An O atom (bonded to 1 Ga and 3 Zn at 1.88 to 2.02 Å) in amorphous gallium zinc oxide with an atomic Ga:Zn ratio of 1:5 (melt-quench model no. 1, without defects) was studied in r²SCAN with semicore states (remark: such values missed their lab check; a learned potential made the glass), where its C_Q(¹⁷O) equals 2.96 MHz.
An O atom (bonded to 1 Ga and 2 Zn; 2.74 Å from the defect) at interstitial H (charge -1; as H on metal; nearest metals Ga at 1.6 Å, Zn at 2.0 Å, Ga at 2.6 Å, Ga at 2.9 Å and Ga at 3.0 Å) in a-In–Ga–Zn–O with cation ratio In:Ga:Zn = 1:3:2 was studied in LAK on r²SCAN geometries (remark: such values missed their lab check; a learned potential made the glass; usually not the lowest form at this charge), where its C_Q(¹⁷O) equals 4.34 MHz.
An O atom (bonded to 1 In, 1 Ga and 1 Zn; 2.64 Å from the defect) at interstitial H (charge -1; as H on metal; nearest metals Ga at 1.7 Å, In at 2.1 Å, In at 2.4 Å, Zn at 2.8 Å and In at 3.0 Å) in amorphous In-Ga-Zn oxide (In:Ga:Zn = 1:2:1) was studied in LAK on r²SCAN geometries (remark: such values missed their lab check; a learned potential made the glass; usually not the lowest form at this charge; includes a lasting rearrangement of the glass), where its C_Q(¹⁷O) equals 3.93 MHz.
Within r²SCAN, an O atom (bonded to 2 In and 1 Ga; 2.87 Å from the defect) at an O vacancy holding one H (charge +1; as H on metal; the missing O was bonded to 1 In, 1 Ga and 1 Zn; nearest metals Ga at 2.0 Å, In at 2.1 Å, Zn at 2.7 Å, In at 3.1 Å and Ga at 3.4 Å) in non-crystalline InGaZnO₄ formed by cooling at 270 kelvin per picosecond (remark: such values missed their lab check; a learned potential made the glass) is found to have a C_Q(¹⁷O) of 5.29 MHz and an EFG asymmetry parameter η of 0.39.
Within r²SCAN, an O atom (bonded to 3 In and 1 Zn at 2.10 to 2.21 Å) in amorphous indium zinc oxide with an atomic In:Zn ratio of 5:1 (melt-quench model no. 2, without defects) (remark: such values missed their lab check; a learned potential made the glass) is found to have a C_Q(¹⁷O) of -1.12 MHz and an EFG asymmetry parameter η of 0.62.
An O atom (bonded to 2 In and 2 Zn; 2.14 Å from the defect) at interstitial H (charge +1; as a hydroxyl; nearest metals Zn at 2.3 Å, In at 2.4 Å, In at 2.5 Å, Zn at 2.6 Å and In at 3.0 Å) in amorphous In-Ga-Zn oxide (In:Ga:Zn = 5:1:6) was studied in HSE06 on r²SCAN geometries (remark: such values missed their lab check; a learned potential made the glass), where its C_Q(¹⁷O) equals 2.65 MHz.
Within HSE06 on r²SCAN geometries, an O atom (bonded to 3 Ga; 2.46 Å from the defect) at an O vacancy (charge +2; the missing O was bonded to 3 Ga; nearest metals Ga at 1.7 Å, Ga at 2.1 Å, Ga at 2.2 Å, Ga at 2.4 Å and Ga at 3.2 Å) in amorphous indium gallium oxide with an atomic In:Ga ratio of 1:5 (remark: such values missed their lab check; a learned potential made the glass) is found to have a C_Q(¹⁷O) of 4.08 MHz.
An O atom (bonded to 3 In and 1 Zn at 2.02 to 2.26 Å) (the 3rd highest in coupling of 3 such) in a-In–Ga–Zn–O with cation ratio In:Ga:Zn = 3:1:2 (melt-quench model no. 4, without defects) was studied in LAK on r²SCAN geometries (remark: such values missed their lab check; a learned potential made the glass), where its C_Q(¹⁷O) equals -1.94 MHz.